| Crystal | Case | Theory | Remark | Result |
|---|---|---|---|---|
| amorphous HfO2 with 6.7 OH per nm² | C atom (bonded to 3 H and C; one of 2 alike) of intact adsorbed acetylacetone (enol), coverage 0.84 per nm² | r2SCAN ΔSCF on r2SCAN+rVV10 geometries | not checked against measurements; one small patch, and a learned potential made the glass | core-level C 1s binding-energy shift (relative to C bonded to 3 H and C in gaseous Hacac, a mean over 2 such atoms) -1.09 eV; initial-state part of the C 1s shift (relative to C bonded to 3 H and C in gaseous Hacac, a mean over 2 such atoms) 0.13 eV; final-state (screening) part of the C 1s shift (relative to C bonded to 3 H and C in gaseous Hacac, a mean over 2 such atoms) -1.22 eV |
| α-cristobalite SiO2(101) with 4.9 single silanols per nm² | C atom (in C10H10Y; bonded to H, 2 C and Y; one of 10 alike) of the adsorbed product of the step O-H* + YCp3 → O-Y(C5H5)2* + CpH, coverage 0.61 per nm² | r2SCAN ΔSCF on r2SCAN+rVV10 geometries | not checked against measurements; the product may have lower forms | core-level C 1s binding-energy shift (relative to C bonded to H, 2 C and Y in gaseous YCp3) -0.32 eV; initial-state part of the C 1s shift (relative to C bonded to H, 2 C and Y in gaseous YCp3) 0.12 eV; final-state (screening) part of the C 1s shift (relative to C bonded to H, 2 C and Y in gaseous YCp3) -0.44 eV |